{"compound": "Ba2SiTe2S2 (10-1) surface", "space_group": "P2_1/m", "system": "Ba termination above Te, from the bulk band edges", "method": "r²SCAN+rVV10", "ionization energy [eV]": 4.20}
{"compound": "Rb2PtCl6", "space_group": "Fm-3m", "system": "Ni_Pt, at the defect's most favorable μ limit", "method": "r²SCAN+rVV10 with HSE06 band edges", "remark": "further charges may be stable", "formation energy with the Fermi level at midgap [eV]": 1.75}
{"compound": "Cu2CdSnTeSe3", "space_group": "Cm", "system": "H_i, at the defect's most favorable μ limit", "method": "r²SCAN+rVV10 with HSE06 band edges", "remark": "further charges may be stable", "defect formation energy of the +1 charge state for E_F at the valence band edge [eV]": 1.17, "defect formation energy of the -1 charge state for E_F at the valence band edge [eV]": 2.33}
{"compound": "Bi2Mg4O9 (01-11) surface", "space_group": "P-3c1", "system": "O termination above Mg and O", "method": "r²SCAN", "electron work function [eV]": 5.64}
{"compound": "SrHf(AsO4)2", "space_group": "C2/m", "system": "(001) surface, ending in half a plane of Sr over O, from the bulk band edges", "method": "HSE", "ionization energy [eV]": 6.18}
{"compound": "Ca2B6O11", "space_group": "P2_1/c", "system": "Be_B, 4e site at (0.01, 0.25, 0.99), most favorable growth conditions for the defect", "method": "r²SCAN with HSE06 band edges", "remark": "further charges may be stable", "defect formation energy of the 0 charge state for E_F at the valence band edge [eV]": 1.27, "defect formation energy of the -1 charge state for E_F at the valence band edge [eV]": 3.47}
{"compound": "RbLi6(BO3)2F", "space_group": "Pnma", "system": "(031) surface, ending in 0.5 F (out of Li2B2O2F) over half a plane of Rb, 0.5 Li (out of 2 Li), 1.5 Li (out of 2 Li), half a plane of Rb, O, LiO, O, Li2B2O2F0.5 (out of Li2B2O2F) and LiO", "method": "r²SCAN", "surface relaxation Δz of the outer F atoms (relative to the slab center, outward positive) [Å]": -0.38}
{"compound": "ordered ZnTe0.75Se0.25", "space_group": "P-43m", "system": "electron self-trapping", "method": "r²SCAN+rVV10", "remark": "no self-trapped carrier was found", "E_ST [eV]": 0.00}
{"compound": "RbAuSe (010) surface", "space_group": "Cmcm", "system": "Se termination above Rb, from the bulk band edges", "method": "HSE", "ionization energy [eV]": 4.80}
{"compound": "Mg3P2", "space_group": "Ia-3", "system": "S on P's site, site 24d at 0.27 0 0.25, in the growth that favours it most", "method": "r²SCAN with HSE06 band edges", "defect formation energy of the +1 charge state for E_F at the valence band edge [eV]": -1.28, "defect formation energy of the 0 charge state for E_F at the valence band edge [eV]": 0.92}
{"compound": "ZrAuIn", "space_group": "F-43m", "system": "electron self-trapping", "method": "r²SCAN", "remark": "no self-trapped carrier was found", "E_ST [eV]": 0.00}
{"compound": "MoO3-II", "system": "Ni_Mo, Δμ from equilibrium with the host's decomposition products", "method": "r²SCAN+rVV10 with HSE06 band edges", "defect formation energy of the +1 charge state for E_F at the valence band edge [eV]": 2.55, "defect formation energy of the 0 charge state for E_F at the valence band edge [eV]": 3.72, "defect formation energy of the -1 charge state for E_F at the valence band edge [eV]": 6.01, "defect formation energy of the -2 charge state for E_F at the valence band edge [eV]": 8.68, "defect formation energy of the -3 charge state for E_F at the valence band edge [eV]": 11.80, "defect formation energy of the -4 charge state for E_F at the valence band edge [eV]": 15.94}